Computed values

Within DD-PBE0 on HSE06 geometries, Pt_Ge in diamond-cubic Ge in Fd-3m (at the measured lattice, charge -1, spin 1/2, about Cs symmetry, nucleus: Pt with 4 Ge at 2.37 to 2.39 Å, part of the defect and with the most spin) (remark: transition-metal guests' couplings missed their lab check; sensitive to the k-mesh; rough, as it's sensitive to the k-mesh; the orbital term is left out, and may be large) is found to have an axial hyperfine parameter b for platinum-195 (defined by A∥ = a + 2b) of 181 MHz.